Calculated properties

formula & symmetry & system & theory & remark & result \\
\hline
monoclinic HfO2 & P21/c & C on O's site next to Lu on Hf's site, charge +2, spin 1/2, on the O site with 3 Hf at a mean 2.08 Å, about C1 symmetry, nucleus: Hf with 6 O at 2.03 to 2.28 Å and 1 C at 2.50 Å, 2.5 Å from the atom with the most spin & DD-PBE0 on HSE06 geometries & - & net spin within the atom's Voronoi cell 0.052 electrons \\
Si & - & Au on a lattice site neighboring the vanadium interstitial, charge -1, spin 3/2, about C3v symmetry, nucleus: Si with 4 Si at 2.32 to 2.43 Å and 1 V at 2.49 Å, 2.49 Å from the atom with the most spin, mean of 3 alike & HSE06 & sensitive to the k-mesh & net spin within the atom's Voronoi cell 0.071 electrons; s-orbital spin population in the atom's PAW sphere -0.006 electrons; p contribution to the site's PAW-sphere spin magnetisation -0.001 electrons; integrated d spin density inside the atomic PAW sphere 0.014 electrons \\